crystal & symmetry & functional & ΔEf [eV atom⁻¹] & lab value \\
\hline
Dy3Ni6Al2 & Im-3m, No. 229 & DFT-r2SCAN & -0.56 & - \\
In5P3S3 & Pmm2, No. 25 & r2SCAN+rVV10 & -0.50 & - \\
β-K2SO4-type cesium selenate & Pnma, No. 62 & DFT-r2SCAN & -1.56 & formation enthalpy = -272.34 kcal/mol (298 K) \\
Mo2TeS3 & P3m1, No. 156 & r2SCAN+rVV10 & -0.77 & - \\
A15 Mo3Ge & Pm-3n & DFT-r2SCAN & -0.15 & formation enthalpy = -21 kJ/mol \\
In3GaSb4 & I-42m, No. 121 & r2SCAN+rVV10 & -0.20 & - \\
Zr2GeTe & R3m & DFT-r2SCAN & -0.97 & - \\
Cs2MoF6 & P-3m1, No. 164 & r2SCAN+U & -3.01 & - \\
GdMn2 & R-3m, No. 166 & DFT-r2SCAN & -0.03 & - \\
CuZn2V2O8 & P-1, No. 2 & r2SCAN+U+rVV10 & -1.93 & - \\
WC-type ZrSe & - & r2SCAN+rVV10 & -1.59 & - \\
AgCdGaTe3 & Cm & r2SCAN+rVV10 & -0.35 & - \\
ZnMnTi2O6 & R-3, No. 148 & r2SCAN+U & -2.75 & - \\
BaCoSi2 & Cmcm, No. 63 & DFT-r2SCAN & -0.21 & - \\
HgP & R-3m, No. 166 & DFT-r2SCAN & 0.02 & - \\
ZnMn11O16 & C222 & r2SCAN+U & -2.04 & - \\
CoMnV4O12 & C2, No. 5 & r2SCAN+U & -2.23 & - \\
La3PI3 & I4_132, No. 214 & r2SCAN+rVV10 & -1.71 & - \\
Tc2Si & I4/mmm, No. 139 & DFT-r2SCAN & -0.43 & - \\
Hf3Ga5 & Cmcm, No. 63 & DFT-r2SCAN & -0.53 & - \\
In2GeSe4 & C2/c, No. 15 & optB86b-vdW & -0.42 & - \\
NaSrYH6 & P3, No. 143 & DFT-r2SCAN & -0.60 & - \\
Cu3AsTe4 & I-42m, No. 121 & DFT-r2SCAN & -0.07 & - \\
Ba3Ru2O7 & I4/mmm, No. 139 & DFT-r2SCAN & -2.20 & - \\
sodium alanate (NaAlH4) & I4_1/a, No. 88 & DFT-r2SCAN & -0.21 & formation enthalpy = -114 kJ/mol (298.15 K) \\
CaGe & Cmcm, No. 63 & DFT-r2SCAN & -0.76 & - \\
ScTi5N6 & C2/m, No. 12 & DFT-r2SCAN & -1.98 & - \\
Sr6Ni & Pnma, No. 62 & DFT-PBEsol & -0.02 & - \\
Ga3AlO6 & P-1, No. 2 & DFT-HSE06 & -2.25 & - \\
V2FeB2 & P4/mbm, No. 127 & DFT-r2SCAN & -0.69 & - \\
Sm2CoGa8 & P4/mmm & DFT-r2SCAN & -0.48 & - \\
Cu2ZnGeSe2S2 & Pmn2_1, No. 31 & DFT-r2SCAN & -0.50 & - \\